DFT results

We ran r²SCAN+D3(BJ) on C12H8AuN5O3 (#5) and found that its mean distance between the gold site and the 2 closest atoms is 2.020 Å.